First-principles data

the aqueous cleavage of the In-As bond of In(OH)2(H2O)-AsH2 (a cluster model of InAs) by water, 1 further explicit water, in pure water, hydrolysis / ωB97M-V/C-PCM//B3LYP-D4 (remark: this method missed its lab check; includes the metal's uptake of water; the metal may hold too few waters) / Gibbs free energy of association of the separated reactants into the reactant complex at 25 °C: -10.5 kJ/mol / ΔG‡(TS1) vs. separated reactants, 3 H transfers, 25 °C: 110.1 kJ/mol / Gibbs energy of the reaction intermediate referenced to the infinitely separated reactants (bond still intact, nothing newly coordinated to the metal except water, 25 °C): 56.7 kJ/mol / relative free energy of TS2 at 25 °C (In-As cleavage, separated reactants taken as zero): 64.5 kJ/mol
Si–Si scission by aqueous NH4⁺/HF2⁻ in SiH(OH)2-SiH3 (Si cluster model), 3 additional explicit water molecules, 1 M preassociated etchant, associative pathway / LC-ωPBE-D3(BJ)/SMD//B3LYP-D4 (remark: this method missed its lab check) / Gibbs free energy of association of the separated reactants into the reactant complex at 25 °C: 18.8 kJ/mol / ΔG_TS1 relative to the sum of the isolated reactants (Si–F bond making, T = 25 °C): 51.2 kJ/mol / ΔG for forming the first intermediate, an adduct, from the separate reactants at 25 °C: 39.9 kJ/mol / ΔG‡ of TS2 (Si–Si scission, 25 °C) measured from the separated reactants: 78.4 kJ/mol / free energy of intermediate 2, with the bond cleaved and a new group on the centre, relative to the isolated reactants at 25 °C: 62.0 kJ/mol / ΔGPC relative to isolated reactants (T = 25 °C): -103.6 kJ/mol
aqueous oxidation of the Si-Si bond of SiH2(NH2)-SiH3 (a cluster model of silicon-rich nitride) by H2O2, with 3 extra water molecules treated explicitly, 1 mol L⁻¹ etchant, oxidation via a multistep mechanism / PBE0-D3(BJ)/SMD//B3LYP-D4 (remark: this method missed its lab check) / Gibbs free energy of association of the separated reactants into the reactant complex at 25 °C: 13.0 kJ/mol / G_rel of the first intermediate (uncleaved bond) at 25 °C, referenced to the free reactants: 46.4 kJ/mol / G(TS2) − G(separated reactants), Si–O forming, Si–O breaking, 25 °C: 58.3 kJ/mol / Gibbs free energy of the second intermediate (adduct) relative to the separated reactants at 25 °C: -16.2 kJ/mol / Gibbs energy of the third transition state relative to the separated reactants (2 Si-O bonds form, Si-Si breaks and O-O breaks, 25 °C): 35.3 kJ/mol / ΔGPC relative to isolated reactants (T = 25 °C): -518.9 kJ/mol
the aqueous cleavage of the Si-O bond of Si(OH)2F-OH by H3PO4 with H3O⁺, 3 further explicit waters, etchant at 1 mol/L, its parts already together, associative path / LC-ωPBE-D3(BJ)/SMD//B3LYP-D4 (remark: this method missed its lab check) / Gibbs free energy of association of the separated reactants into the reactant complex at 25 °C: 22.0 kJ/mol / ΔG_TS1 relative to the sum of the isolated reactants (Si–O bond making, T = 25 °C): 49.4 kJ/mol / ΔG for forming the first intermediate, an adduct, from the separate reactants at 25 °C: 33.7 kJ/mol / Gibbs free energy change from the isolated reactants to the second transition state (hydrogen transfer) at 25 °C: 41.8 kJ/mol / Gibbs free energy of the second intermediate (adduct) relative to the separated reactants at 25 °C: 31.0 kJ/mol / relative Gibbs energy of intermediate 3 (adduct, 25 °C, separated reactants = 0): 27.4 kJ/mol
aqueous cleavage of the Si-H bond of Si-H at a corner of a ten-atom cage cut from silicon and capped with H, as on a (111) face (a cluster model of silicon) by acid hydrolysis with H3O⁺, 3 more waters included explicitly, 1 mol dm⁻³ etchant, proceeds directly with no adduct / ωB97M-V/SMD//B3LYP-D4 (remark: this method missed its lab check; probably too high, as the hydronium must stay beside the bond) / Gibbs free energy of association of the separated reactants into the reactant complex at 25 °C: 32.0 kJ/mol / ΔG‡ vs. separated reactants (Si–O formation, Si–H cleavage, 2 H transfers, 25 °C): 188.9 kJ/mol / ΔGPC relative to isolated reactants (T = 25 °C): -0.6 kJ/mol
aqueous cleavage of the Ga-O bond of Ga(OH)2(H2O)-OIn(OH)2(H2O) (a cluster model of an oxide of In, Ga, Zn or Sn, such as IGZO or ITO) by HF with H3O⁺, 3 additional explicit water molecules, 1 M preassociated etchant, incoming ligand binds to the metal first / r2SCAN-D4/SMD//B3LYP-D4 (remark: this method missed its lab check; includes the metal's uptake of water; the metal may hold too few waters; forms with a further bridge, which can be much lower, were left out) / Gibbs free energy of association of the separated reactants into the reactant complex at 25 °C: -117.7 kJ/mol / ΔG_TS1 relative to the sum of the isolated reactants (Ga–F bond making, T = 25 °C): -92.2 kJ/mol / ΔG of the intermediate vs. separated reactants (bond intact, new ligand other than H2O on the metal, 25 °C): -116.8 kJ/mol / relative free energy of TS2 at 25 °C (Ga-O cleavage, separated reactants taken as zero): -86.8 kJ/mol / ΔGPC relative to isolated reactants (T = 25 °C): -109.2 kJ/mol
OH⁻ attack on a GaF2(H2O)-NHGa(OH)2(H2O) cluster representing GaN with Ga–N bond rupture in aqueous medium, 3 additional explicit water molecules, 1 M etchant, hydrolysis / PBE0-D3(BJ)/SMD//B3LYP-D4 (remark: this method missed its lab check; includes the metal's uptake of water; the metal may hold too few waters; forms with a further bridge, which can be much lower, were left out) / Gibbs free energy of association of the separated reactants into the reactant complex at 25 °C: -51.6 kJ/mol / free energy change from the separate reactants to the Ga-N bond-breaking transition state at 25 °C: -1.9 kJ/mol / ΔGPC relative to isolated reactants (T = 25 °C): -67.1 kJ/mol
aqueous cleavage of the Si-O bond of Si-OH at a bridgehead of the cage Si(OSiH2O)3SiH (a cluster model of SiO2) by water, pure water, 3 explicit water molecules added, via the associative pathway / r2SCAN-D4/SMD//B3LYP-D4 (remark: this method missed its lab check) / Gibbs free energy of association of the separated reactants into the reactant complex at 25 °C: 12.3 kJ/mol / ΔG for forming the first intermediate, an adduct, from the separate reactants at 25 °C: 47.9 kJ/mol / Gibbs free energy of the second intermediate (adduct) relative to the separated reactants at 25 °C: 74.3 kJ/mol / relative Gibbs energy of intermediate 3 (adduct, 25 °C, separated reactants = 0): 45.0 kJ/mol / free energy of the Si–O bond-breaking transition state TS4 relative to the isolated reactants at 25 °C: 49.7 kJ/mol / ΔGPC relative to isolated reactants (T = 25 °C): 12.5 kJ/mol
aqueous cleavage of the Si-N bond of SiCl(OH)2-NHSiH3 (a cluster model of nitride with leftover Cl) by H2F3⁻, with 3 extra explicit water molecules and 1 M etchant, via an associative route / PBE0-D3(BJ)/SMD//B3LYP-D4 (remark: this method missed its lab check) / Gibbs free energy of association of the separated reactants into the reactant complex at 25 °C: 5.2 kJ/mol / Gibbs free energy of the first transition state (Si-F bond formation and H transfer) relative to the separated reactants at 25 °C: 37.8 kJ/mol / ΔG for forming the first intermediate, an adduct, from the separate reactants at 25 °C: 2.1 kJ/mol / Gibbs free energy change from the isolated reactants to the second transition state (hydrogen transfer) at 25 °C: 16.4 kJ/mol / Gibbs free energy of the second intermediate (adduct) relative to the separated reactants at 25 °C: -10.7 kJ/mol / Gibbs energy ΔG of the Si–N bond-breaking transition state TS3 at 25 °C referenced to infinitely separated reactants: 2.5 kJ/mol
the aqueous oxidation of the Si-Si bond of SiF3-SiH3 (a cluster model of silicon) by H2O2 with HCl, 3 further explicit waters, etchant at 1 mol/L, its parts already together, multistep oxidation / LC-ωPBE-D3(BJ)/SMD//B3LYP-D4 (remark: this method missed its lab check) / Gibbs free energy of association of the separated reactants into the reactant complex at 25 °C: 23.8 kJ/mol / G(adduct intermediate) − G(separated reactants) at 25 °C: 50.8 kJ/mol / relative Gibbs energy of transition state 2 (separated reactants = 0), formation of 2 Si–O bonds, cleavage of Si–Si and O–O, 25 °C: 76.2 kJ/mol / ΔGPC relative to isolated reactants (T = 25 °C): -509.1 kJ/mol
the aqueous cleavage of the Si-O bond of Si(OH)2-O in the ring Si(OH)2O(SiH2O)3 (a cluster model of SiO2) by H2PO4⁻, 3 further explicit waters, etchant at 1 mol/L, associative path / ωB97M-V/C-PCM//B3LYP-D4 (remark: this method missed its lab check) / Gibbs free energy of association of the separated reactants into the reactant complex at 25 °C: 1.8 kJ/mol / ΔG_TS1 relative to the sum of the isolated reactants (Si–O bond making, T = 25 °C): 39.9 kJ/mol / ΔG for forming the first intermediate, an adduct, from the separate reactants at 25 °C: 33.0 kJ/mol / Gibbs free energy change from the isolated reactants to the second transition state (hydrogen transfer) at 25 °C: 71.6 kJ/mol / Gibbs free energy of the second intermediate (adduct) relative to the separated reactants at 25 °C: 67.3 kJ/mol / ΔGPC relative to isolated reactants (T = 25 °C): 2.6 kJ/mol
Ti(OH)3-NHTi(OH)3 + HO2⁻ in water, Ti-N cleavage with the O-O bond of HO2⁻ preserved (cluster model of the oxidized surface of a nitride of Ti), 3 added explicit waters, c(etchant) = 1 mol/L, via initial addition of the new group to the metal / r2SCAN-D4/SMD//B3LYP-D4 (remark: this method missed its lab check; includes the metal's uptake of water; the metal may hold too few waters; forms with a further bridge, which can be much lower, were left out) / Gibbs free energy of association of the separated reactants into the reactant complex at 25 °C: -72.7 kJ/mol / ΔG_TS1 relative to the sum of the isolated reactants (Ti–O bond making, T = 25 °C): -61.5 kJ/mol / relative Gibbs energy of intermediate 1 (bond intact, new group other than H2O on the metal center, 25 °C, separated reactants = 0): -67.1 kJ/mol / ΔG of the second intermediate vs. separated reactants (bond intact, new ligand other than H2O on the metal, 25 °C): -99.0 kJ/mol / Gibbs free energy of TS3 (H transfer) relative to the separated reactants at 25 °C: -105.8 kJ/mol / G(INT3) − G(separated reactants) at 25 °C with the bond intact and a new non-water group bound to the metal: -120.7 kJ/mol